DFT results

According to r2SCAN on HSE06 geometries, substitutional Ag on the Si site in 4H-SiC (4H polytype, charge +1, spin 1, on the hexagonal site of Si, about C1 symmetry, nucleus: C with 4 Si at 1.88 to 1.89 Å, 2.9 Å from the atom with the most spin, mean of 2 alike) (remark: in a test radical the isotropic part was over 25% off the all-electron value) has a ¹³C isotropic hyperfine parameter a<sub>iso</sub> of 7.72 MHz and an axial component b of the carbon-13 hyperfine tensor (A∥ = a + 2b) of 2.21 MHz.